First-principles data

LDA gives LaPt$_{2}$B$_{2}$C in I4/mmm, no. 139 an electronic DOS in a window of about ±0.2 eV centered on the Fermi energy of 0.373 states/eV per atom.

r2SCAN predicts that neutral $\mathrm{Cd_{Hg}}$ in CdHgZn$_{2}$Te$_{4}$ in Amm2, no. 38 (32-atom host supercell) has an average outward breathing displacement of the defect's nearest neighbours of -0.008 Å and a max. displacement of host atoms of 0.008 Å.

PET-OMat-S (machine-learned potential) predicts that In$_{2}$Ga$_{2}$STe$_{5}$ (010) in Cm, no. 8 (8.3 Å thick) has a specific surface energy of 0.19 J m⁻².

HSEsol predicts that Ba$_{3}$Mg$_{2}$As$_{4}$ (010) in C2/m, no. 12 (9.1 Å thick) has a VBM depth below vacuum of 3.11 eV.